Computed values

gas-phase reaction Si(CH3)3(OCH(CH2N(CH3)2)(CH3)) → Si(CH3)3(OCHCH3) + CH3N(CH2)CH3 by rev-vdW-DF2//PBE0-D3(BJ) (remark: not checked against measurements) → reaction enthalpy at 298 K 297.2 kJ/mol
gas-phase reaction Al(C2H5)2(acac) → Al(CH3C(O)CHC(CH2)O)(C2H5) + C2H6, acac: acetylacetonate by PBE0-D3(BJ) (remark: not checked against measurements) → reaction enthalpy at 298 K 99.5 kJ/mol, reaction entropy at 298 K and 1 bar 145 J/(mol K)
ligand redistribution WBr5(g) + Si2H6(g) → WHBr4(g) + SiH3SiH2Br(g) by PBE0-D3(BJ)//ωB97X-D3(BJ) (remark: not checked against measurements; strong spin-orbit coupling is left out) → reaction enthalpy at 298 K -8.2 kJ/mol
gas-phase reaction Ru(PhEt)(chd) → Ru(PhEt) + chd, PhEt: ethylbenzene, chd: 1,3-cyclohexadiene by rev-vdW-DF2//PBE0-D3(BJ) (remark: not checked against measurements) → reaction enthalpy at 298 K 373.2 kJ/mol